First-principles data

With RPBE//rev-vdW-DF2, we obtain for cyclo[C(CH(CH₃)₂)CH₂CH₂CH(CH₃)CHCH]* → cyclo[C(CH(CH₃)₂)CH₂CH₂C(CH₃)CHCH]* + H* on Ru(101̄1) an Ea from the adsorbed reactant of 0.19 eV.